Task: estimate the r2SCAN result for a (110) slab of tetragonal FePt₄ in I4/m (thickness t = 4.3 Å).
Answer: ⟨dNN⟩ 2.586 Å, film thickness measured between the outermost atomic centers 3.028 Å and minimum interatomic distance 2.565 Å